PBE+D3(BJ) predicts that ReW3S6Se2 in Cm has an a of 12.44 Å, a unit-cell parameter b of 3.166 Å, a length of lattice vector c of 10.95 Å and a cell angle beta (conventional cell) of 98.32 °. DFT (LDA) gives Al2InN3 in Cm an a of 11.90 Å, a unit-cell parameter b of 3.210 Å, a length of lattice vector c of 7.612 Å and a cell angle beta (conventional cell) of 104.8 °. DFT-PBEsol predicts that AlNbO4 (aluminum niobate) in Pnc2 has an a of 4.822 Å, a unit-cell parameter b of 4.601 Å and a length of lattice vector c of 5.445 Å. DFT (r2SCAN) predicts that zirconium replacing hafnium in MoHfCN in P3m1 (1-in-9 replacement) has an a of 2.993 Å, a length of lattice vector c of 5.766 Å, a mean distance between the dopant and its 6 nearest neighbours of 2.333 Å and a lattice volume change on a per-atom basis of 0.202 %.